Simulation summary

Rh₅VTe₂S₂ in #99 was studied in r²SCAN+rVV10, where its ρ equals 8.55 g/cm^3, its cohesive energy equals 4.87 eV/atom and its electronic DOS g(E_F) equals 0.528 per eV per atom.
Within r²SCAN+rVV10, Pb₂LaO₃I in #51 is found to have a ρ of 7.85 g/cm^3, an E_hull (compound itself excluded from the hull) of 18 meV per atom and a cohesive energy of 4.98 eV/atom.